Simulation summary

Magnéli phase Ti₉O₁₇ by r2SCAN+U → net magnetic moment 0.00 μB/atom
PdO₂ [P3̄m1] by DFT-r2SCAN → net magnetic moment 0.00 μB/atom
Al₈Fe₄Tb [I4/mmm] by DFT-r2SCAN (remark: 4f moments left out) → net magnetic moment 0.54 μB/atom
PdMg₅ [P6̄2m] by DFT-r2SCAN → net magnetic moment 0.00 μB/atom
Al₂InN₃ [P6₃mc] by DFT-r2SCAN → net magnetic moment 0.00 μB/atom
MnB₂O₄ [Pbcn] by r2SCAN+U → net magnetic moment 0.00 μB/atom
RhCo₄ [I4/m] by DFT-r2SCAN → net magnetic moment 1.78 μB/atom
Mg₃BN₃ [P4/mmm] by DFT-r2SCAN → net magnetic moment 0.00 μB/atom
Pd15WSe32 [P-1] by DFT-r2SCAN → net magnetic moment 0.00 μB/atom
B2 ZnTi [Pm3̄m] by DFT-r2SCAN → net magnetic moment 0.00 μB/atom
Rb₃SiO₃NH₂ [P1̄] by DFT-r2SCAN → net magnetic moment 0.00 μB/atom
Zn₃K₂Te₄ [Ibam] by r2SCAN+rVV10 → net magnetic moment 0.00 μB/atom